Computed values

## tetragonal ordered V2Mo0.75W0.25Ni in I4/mmm
HSE06 results
remark: doubtful: the cell and its end members may not have kept one structure
alloy formation enthalpy from the P4/mmm parent compounds V2MoNi and V2WNi: 1.234 meV per atom